Computed values

[r²SCAN] rhombohedral Ag5Cu3 in No. 160, (11-20) surface plane, 5.6 Å film: mean nearest-neighbour distance = 2.586 Å, vertical distance between the film's topmost and bottommost nuclei = 4.351 Å, separation of the closest pair of atoms = 2.402 Å
[GGA-PBEsol] BaSr, (001) film, about 10 Å thick, with Ca for the outermost Ba: mean nearest-neighbour distance = 4.020 Å, distance between the outermost atomic planes = 7.019 Å, nearest-neighbour distance from a substitution site to the rest of the slab = 3.969 Å
[HSE] monoclinic Ca2AlGeAs in No. 11, (010) surface plane, 16.9 Å film: mean nearest-neighbour distance = 2.669 Å, vertical distance between the film's topmost and bottommost nuclei = 15.30 Å, separation of the closest pair of atoms = 2.384 Å
[r²SCAN] tetragonal CuHg2BS4 in No. 82, (100) surface plane, 5.4 Å film: mean nearest-neighbour distance = 2.104 Å, vertical distance between the film's topmost and bottommost nuclei = 7.301 Å, separation of the closest pair of atoms = 1.858 Å
[r²SCAN] rhombohedral AuIn4Sb in No. 166, (11-20) surface plane, 9.2 Å film: mean nearest-neighbour distance = 2.881 Å, vertical distance between the film's topmost and bottommost nuclei = 7.461 Å, separation of the closest pair of atoms = 2.787 Å
[r²SCAN] monoclinic Mg2PdAu6 in No. 12, (010) surface plane, 7.9 Å film: mean nearest-neighbour distance = 2.739 Å, vertical distance between the film's topmost and bottommost nuclei = 5.893 Å, separation of the closest pair of atoms = 2.644 Å
[GGA-PBEsol] rhombohedral In6Sn7 in No. 166, (0001) surface plane, 10.1 Å film: mean nearest-neighbour distance = 3.087 Å, vertical distance between the film's topmost and bottommost nuclei = 9.641 Å, separation of the closest pair of atoms = 3.034 Å
[GGA-PBEsol] Ni5Si, (010) film, about 11 Å thick, with Cu for the outermost Ni: mean nearest-neighbour distance = 2.403 Å, distance between the outermost atomic planes = 9.763 Å, nearest-neighbour distance from a substitution site to the rest of the slab = 2.417 Å
[r²SCAN] VRu3 in Pm-3m, (111) surface, 10.8 Å film: mean nearest-neighbour distance = 2.569 Å, vertical distance between the film's topmost and bottommost nuclei = 8.601 Å, separation of the closest pair of atoms = 2.495 Å
[HSE06+D3] monoclinic Hf3PtSe8 in No. 12, nanosheet, 1 layer: mean nearest-neighbour distance = 2.604 Å, distance between the outermost atomic planes = 3.260 Å, lattice parameter a = 3.732 Å, b-axis length = 12.57 Å
[r²SCAN] SrNbO3 in Pnma, (001) surface, 5.7 Å film: mean nearest-neighbour distance = 2.036 Å, vertical distance between the film's topmost and bottommost nuclei = 4.795 Å, separation of the closest pair of atoms = 1.834 Å
[HSE] cubic AcSCl in No. 216, (110) surface plane, 22.1 Å film: mean nearest-neighbour distance = 2.990 Å, vertical distance between the film's topmost and bottommost nuclei = 20.48 Å, separation of the closest pair of atoms = 2.858 Å
[HSE] monoclinic HgSbTeI in No. 8, (010) surface plane, 8.5 Å film: mean nearest-neighbour distance = 2.752 Å, vertical distance between the film's topmost and bottommost nuclei = 7.335 Å, separation of the closest pair of atoms = 2.678 Å
[r²SCAN] hexagonal Mg3Ir2PtIn3 in No. 189, (10-10) surface plane, 6.6 Å film: mean nearest-neighbour distance = 2.689 Å, vertical distance between the film's topmost and bottommost nuclei = 5.361 Å, separation of the closest pair of atoms = 2.650 Å
[r²SCAN] trigonal PdNiSn2 in No. 164, (10-10) surface plane, 3.5 Å film: mean nearest-neighbour distance = 2.539 Å, vertical distance between the film's topmost and bottommost nuclei = 1.773 Å, separation of the closest pair of atoms = 2.511 Å
[r²SCAN] rhombohedral In3GaAsSb3 in No. 160, (11-20) surface plane, 6.7 Å film: mean nearest-neighbour distance = 2.691 Å, vertical distance between the film's topmost and bottommost nuclei = 5.208 Å, separation of the closest pair of atoms = 2.613 Å
[GGA-PBEsol] triclinic YScAgHg3 in No. 1 (remark: doubtful: the cells may differ in a second way, such as a distortion that only some of them made, so their differences needn't come from the stated change): mean nearest-neighbour distance = 2.901 Å, average distance from Ag to its 10 nearest neighbors = 3.018 Å, average distance from Hg to its 10 nearest neighbors = 3.077 Å
[r2SCAN+D3(BJ)] Pt3PdSe8 in R-3m, sheet, 1 layer: mean nearest-neighbour distance = 2.505 Å, distance between the outermost atomic planes = 2.657 Å, lattice parameter a = 7.365 Å
[HSE] monoclinic Cs2SrPb2Se4 in No. 12, (010) surface plane, 8.6 Å film: mean nearest-neighbour distance = 2.920 Å, vertical distance between the film's topmost and bottommost nuclei = 7.375 Å, separation of the closest pair of atoms = 2.593 Å
[rev-vdW-DF2] monoclinic VSnS2Se2 in No. 10, nanosheet, 1 layer: mean nearest-neighbour distance = 2.474 Å, distance between the outermost atomic planes = 3.275 Å, lattice parameter a = 3.445 Å, b-axis length = 6.465 Å
[r²SCAN] LuAu3 in Pmmn, (100) surface, 4.9 Å film: mean nearest-neighbour distance = 2.866 Å, vertical distance between the film's topmost and bottommost nuclei = 3.161 Å, separation of the closest pair of atoms = 2.826 Å
[r²SCAN] Au4Ag3In2 in C2/m, (100) surface, 8.8 Å film: mean nearest-neighbour distance = 2.816 Å, vertical distance between the film's topmost and bottommost nuclei = 7.504 Å, separation of the closest pair of atoms = 2.760 Å
[r²SCAN] tetragonal MgNbPt2 in No. 123, (110) surface plane, 6.1 Å film: mean nearest-neighbour distance = 2.756 Å, vertical distance between the film's topmost and bottommost nuclei = 4.683 Å, separation of the closest pair of atoms = 2.716 Å
[GGA-PBEsol] orthorhombic InBi (indium bismuthide) in No. 59, (010) surface plane, 14.1 Å film: mean nearest-neighbour distance = 3.098 Å, vertical distance between the film's topmost and bottommost nuclei = 11.14 Å, separation of the closest pair of atoms = 3.093 Å
[r²SCAN] hexagonal Ca2Ag in No. 189, (10-10) surface plane, 7.1 Å film: mean nearest-neighbour distance = 3.057 Å, vertical distance between the film's topmost and bottommost nuclei = 5.642 Å, separation of the closest pair of atoms = 2.975 Å
[r²SCAN] Sc2GeS in R-3m, (10-10) surface, 5.4 Å film: mean nearest-neighbour distance = 2.561 Å, vertical distance between the film's topmost and bottommost nuclei = 5.521 Å, separation of the closest pair of atoms = 2.467 Å
[GGA-PBEsol] In2GaAs2Sb in P-3m1, (10-10) surface, 13.6 Å film: mean nearest-neighbour distance = 2.717 Å, vertical distance between the film's topmost and bottommost nuclei = 12.34 Å, separation of the closest pair of atoms = 2.498 Å
[r²SCAN] orthorhombic ScRh6Ga5 in No. 65, (010) surface plane, 6.4 Å film: mean nearest-neighbour distance = 2.589 Å, vertical distance between the film's topmost and bottommost nuclei = 4.518 Å, separation of the closest pair of atoms = 2.551 Å
[GGA-PBEsol] Pd2AuZn, (110) film, about 9 Å thick, with Ag for the outermost Au: mean nearest-neighbour distance = 2.633 Å, distance between the outermost atomic planes = 7.160 Å, nearest-neighbour distance from a substitution site to the rest of the slab = 2.725 Å
[GGA-PBEsol] MnFe3 in I4/mmm, (100) surface, 3.4 Å film: mean nearest-neighbour distance = 2.395 Å, vertical distance between the film's topmost and bottommost nuclei = 2.392 Å, separation of the closest pair of atoms = 2.333 Å
[r²SCAN] rhombohedral RaRhF6 in No. 166, (11-20) surface plane, 3.8 Å film: mean nearest-neighbour distance = 2.025 Å, vertical distance between the film's topmost and bottommost nuclei = 2.614 Å, separation of the closest pair of atoms = 1.903 Å
[r²SCAN] monoclinic SrAu3Si2 in No. 12, (100) surface plane, 7.3 Å film: mean nearest-neighbour distance = 2.613 Å, vertical distance between the film's topmost and bottommost nuclei = 4.822 Å, separation of the closest pair of atoms = 2.363 Å